DFT results

Sc3ZnAl3Ge2 (P-62m), (10-10) surface, 11.7 Å film | DFT-r2SCAN | mean distance to the nearest neighbour: 2.631 Å | distance between the film's outermost nuclei: 10.36 Å | shortest distance between two atoms: 2.527 Å
GaSc3O (10-10) surface (P63/mmc, no. 194), 5.3 Å thin film | DFT-r2SCAN | mean distance to the nearest neighbour: 2.350 Å | distance between the film's outermost nuclei: 3.591 Å | shortest distance between two atoms: 2.202 Å
HfNiAs2 (100) surface (P4/nmm, no. 129), 9.5 Å thin film | DFT-r2SCAN | mean distance to the nearest neighbour: 2.494 Å | distance between the film's outermost nuclei: 8.082 Å | shortest distance between two atoms: 2.242 Å
Zn2Ag2Au3 (001) surface (C2/m, no. 12), 6.3 Å thin film | DFT-r2SCAN | mean distance to the nearest neighbour: 2.637 Å | distance between the film's outermost nuclei: 5.107 Å | shortest distance between two atoms: 2.600 Å
ordered Sn0.625Ge0.375O (Pmm2, no. 25), nanosheet, 2-layer | r²SCAN+rVV10 | mean distance to the nearest neighbour: 2.110 Å | height between the outermost atoms: 16.39 Å | mean spacing of the layers: 9.356 Å
Zr2SSeTe2 (Pm), sheet, 3 layers | r²SCAN+D3(BJ) | mean distance to the nearest neighbour: 2.696 Å | height between the outermost atoms: 16.25 Å | mean spacing of the layers: 6.445 Å
In5NP2Sb2 (R3m), (11-20) surface, 4.2 Å film | DFT-r2SCAN | mean distance to the nearest neighbour: 2.462 Å | distance between the film's outermost nuclei: 3.376 Å | shortest distance between two atoms: 2.078 Å
NiTlO3 (100) surface (Pnma, no. 62), 5.3 Å thin film | DFT-r2SCAN | mean distance to the nearest neighbour: 1.929 Å | distance between the film's outermost nuclei: 4.508 Å | shortest distance between two atoms: 1.819 Å